Calculations on RuSe4W2 (space group P-1, No. 2) with DFT (r2SCAN) yield an average volume of ruthenium atoms by Bader partitioning of 14.5 Å³, an average volume of tungsten atoms by Bader partitioning of 14.0 Å³ and an average volume of selenium atoms by Bader partitioning of 27.4 Å³.
Calculations on AlIn2Mg5 (space group I4/mmm, No. 139) with DFT (r2SCAN) yield an average volume of magnesium atoms by Bader partitioning of 9.3 Å³, an average volume of indium atoms by Bader partitioning of 35.6 Å³ and an average volume of aluminum atoms by Bader partitioning of 56.3 Å³.
With DFT (r2SCAN), we obtain for CuHfInNi (space group F-43m, No. 216) an average volume of hafnium atoms by Bader partitioning of 14.0 Å³, an average volume of nickel atoms by Bader partitioning of 15.7 Å³, an average volume of copper atoms by Bader partitioning of 14.7 Å³ and an average volume of indium atoms by Bader partitioning of 17.7 Å³.
Calculations on Ba2PmBiO6 (space group C2/m) with DFT (r2SCAN) yield an average volume of barium atoms by Bader partitioning of 24.0 Å³, an average volume of promethium atoms by Bader partitioning of 15.4 Å³, an average volume of bismuth atoms by Bader partitioning of 12.2 Å³ and an average volume of oxygen atoms by Bader partitioning of 15.0 Å³.
With r²SCAN+rVV10, we obtain for cesium uranyl chloride (space group C2/m, No. 12) an average volume of cesium atoms by Bader partitioning of 36.4 Å³, an average volume of uranium atoms by Bader partitioning of 16.1 Å³, an average volume of oxygen atoms by Bader partitioning of 18.8 Å³ and an average volume of chlorine atoms by Bader partitioning of 32.1 Å³.
With DFT (r2SCAN), we obtain for Y4CTe2S (space group P2/m) an average volume of yttrium atoms by Bader partitioning of 15.9 Å³, an average volume of carbon atoms by Bader partitioning of 23.2 Å³, an average volume of tellurium atoms by Bader partitioning of 38.1 Å³ and an average volume of sulfur atoms by Bader partitioning of 27.7 Å³.
With DFT (r2SCAN), we obtain for Ag12Al2Mg5 (space group C2/m, No. 12) an average volume of magnesium atoms by Bader partitioning of 6.6 Å³, an average volume of silver atoms by Bader partitioning of 23.5 Å³ and an average volume of aluminum atoms by Bader partitioning of 12.5 Å³.
Calculations on SrAgZn (space group Pnma) with DFT (r2SCAN) yield an average volume of strontium atoms by Bader partitioning of 20.5 Å³, an average volume of silver atoms by Bader partitioning of 29.5 Å³ and an average volume of zinc atoms by Bader partitioning of 23.4 Å³.
Calculations on Tl2B2S5 (space group Cmcm) with r²SCAN+rVV10 yield an average volume of thallium atoms by Bader partitioning of 30.5 Å³, an average volume of boron atoms by Bader partitioning of 4.3 Å³ and an average volume of sulfur atoms by Bader partitioning of 28.6 Å³.
Calculations on FrGaSSe (space group P-1, No. 2) with r²SCAN+rVV10 yield an average volume of francium atoms by Bader partitioning of 43.7 Å³, an average volume of gallium atoms by Bader partitioning of 13.1 Å³, an average volume of selenium atoms by Bader partitioning of 39.6 Å³ and an average volume of sulfur atoms by Bader partitioning of 34.8 Å³.
Calculations on GaRh4Ti5 (space group P4/mmm, No. 123) with DFT (r2SCAN) yield an average volume of titanium atoms by Bader partitioning of 10.0 Å³, an average volume of rhodium atoms by Bader partitioning of 20.2 Å³ and an average volume of gallium atoms by Bader partitioning of 18.4 Å³.
With r²SCAN+rVV10, we obtain for C28H26Mn2N4O10 (space group P-1) an average volume of nitrogen atoms by Bader partitioning of 13.7 Å³, an average volume of hydrogen atoms by Bader partitioning of 5.4 Å³, an average volume of manganese atoms by Bader partitioning of 11.4 Å³, an average volume of carbon atoms by Bader partitioning of 9.3 Å³ and an average volume of oxygen atoms by Bader partitioning of 16.7 Å³.
With DFT (r2SCAN), we obtain for Ag5Cl6Li (space group C2/m, No. 12) an average volume of lithium atoms by Bader partitioning of 3.9 Å³, an average volume of silver atoms by Bader partitioning of 19.1 Å³ and an average volume of chlorine atoms by Bader partitioning of 24.9 Å³.
With r²SCAN+rVV10, we obtain for CsYCdCl6 (space group P312) an average volume of cesium atoms by Bader partitioning of 39.4 Å³, an average volume of yttrium atoms by Bader partitioning of 13.9 Å³, an average volume of cadmium atoms by Bader partitioning of 15.8 Å³ and an average volume of chlorine atoms by Bader partitioning of 34.4 Å³.
With DFT (r2SCAN), we obtain for Mn2Pd5Sb (space group Pbam, No. 55) an average volume of manganese atoms by Bader partitioning of 11.3 Å³, an average volume of palladium atoms by Bader partitioning of 17.1 Å³ and an average volume of antimony atoms by Bader partitioning of 17.8 Å³.
With DFT (r2SCAN), we obtain for Cl4Li2Pb (space group I-42d, No. 122) an average volume of lithium atoms by Bader partitioning of 3.8 Å³, an average volume of lead atoms by Bader partitioning of 23.1 Å³ and an average volume of chlorine atoms by Bader partitioning of 33.1 Å³.